Simulation summary

r2SCAN+rVV10 run on 2H-MoS2 [P63/mmc], Sr on Mo's site finished: strontium Bader net charge at a total defect charge of 0 = 1.30 e, strontium Bader net charge at a total defect charge of -1 = 1.28 e, strontium Bader net charge at a total defect charge of -2 = 1.26 e
r2SCAN+rVV10 run on 2H-tungsten diselenide, Sr-for-W substitution finished: strontium Bader net charge at a total defect charge of -2 = 1.24 e
r2SCAN+rVV10 run on SrF2 (111) surface, top Sr atom (originally bonded to 7 F) carrying 1 Me2amd (the surface has 1 F fewer; Me2amd = N,N'-dimethylacetamidinate), 1.29 nm² slab cell finished: Bader charge of the Sr atom = 1.71 e, total Bader charge on the ligands = -0.81 e, Δz of the Sr atom (positive outward) = 0.07 Å, shortest bond length between the Sr atom and the surface = 2.46 Å, remaining back-bond count of the Sr atom to the surface = 6
DFT-r2SCAN run on zinc-blende GaAs [F-43m], Sr on Ga's site finished: strontium Bader net charge at a total defect charge of -1 = 1.38 e
DFT-r2SCAN run on aluminum arsenide, Sr-for-Al substitution finished: strontium Bader net charge at a total defect charge of +1 = 1.40 e, strontium Bader net charge at a total defect charge of -1 = 1.37 e
DFT-r2SCAN run on ZrO2 [Pca21], Sr on Zr's site (remark: this charge state isn't settled) finished: strontium Bader net charge at a total defect charge of +2 = 1.61 e, strontium Bader net charge at a total defect charge of +1 = 1.60 e